Crystal; Symmetry; Case; Functional; Remark; Result
MgZn2WN4; I-42m; p-type conduction; HSE06 with spin–orbit coupling; -; "Seebeck coefficient at 600 K (doping 1e+18 per cm³) 745 μV/K; Seebeck coefficient at 600 K (doping 1e+19 per cm³) 547 μV/K; Seebeck coefficient at 600 K (doping 1e+20 per cm³) 354 μV/K; Seebeck coefficient at 600 K (doping 1e+21 per cm³) 183 μV/K"
Cs2B6H6; Fm-3m; -; r2SCAN; -; "mean on site force constant (Cs) 26 N/m; mean on site force constant (B) 429 N/m; mean on site force constant (H) 139 N/m"
La12Ni6Zn; Im-3; -; r2SCAN; -; "plasma energy 2.2 eV; root mean square Fermi speed 0.25 ×10⁶ m/s; states of both spins at Fermi level 0.85 per eV per atom; electron phonon coupling lambda 1.11; transport electron phonon coupling 1.14; phonon energy below which half of the transport coupling lies 5.5 meV"
CuAl2-type FeGe2; -; 600 K; r2SCAN; "metallic, and in good metals electrons carry most of the heat; by PBEsol, their part is 16 W/(m K) at 300 K; the lattice part leaves out scattering by electrons, so may be too high"; "lattice thermal conductivity 4.0 W/(m K); isotopically pure lattice thermal conductivity 4.0 W/(m K); lattice thermal conductivity in 100 nm grains 3.1 W/(m K); lattice thermal diffusivity 1.4 mm²/s; isochoric heat capacity 2.85 MJ/(m³ K); heat capacity weighted anharmonic linewidth percent of frequency 2.9"